## ZnSiSb2 in P3m1, #156
SevenNet-0 (machine-learned potential) results
elastic constant C44: 8.07 GPa

## scandium gallium nitride (ScGaN2) in P4/mmm, #123, at the lattice parameters of ScInN2
PET-OMAD-S (machine-learned potential) results
elastic constant C44: 128.3 GPa